First-principles data

Ga on As's site near the interface of Al2O3 on In0.5Ga0.5As(110) (0.7 Å into the In0.5Ga0.5As from interface 1, the upper (110) face of In0.5Ga0.5As against Al2O3, at a site bonded to 1 Al + 2 Ga + 1 In) was studied in HSE06 (remark: one site in one model; one charge is only metastable; includes a wider rearrangement of the stack; this method missed its lab check; includes rebonding), where its vertical CTL from q = +2 to q = +1 with respect to the In₀.₅Ga₀.₅As VBM equals 0.76 eV, its relaxation energy after the vertical transition from charge +2 to +1 equals 0.82 eV and its ΔQ between the relaxed geometries of charge states +2 and +1 equals 9.3 amu^½ Å.
an In-vacancy defect near the interface of pseudomorphically strained In₀.₅Ga₀.₅As on InP(001) (2.2 Å from interface 1 on the In₀.₅Ga₀.₅As side, site with 4 As neighbors) was studied in HSE06 (remark: one site in one model; a metastable level; the defect moves or rebonds away from this site; this method missed its lab check; includes rebonding), where its vertical CTL from q = +3 to q = +2 with respect to the In₀.₅Ga₀.₅As VBM equals 0.79 eV, its relaxation energy after the vertical transition from charge +3 to +2 equals 0.65 eV and its ΔQ between the relaxed geometries of charge states +3 and +2 equals 30.4 amu^½ Å.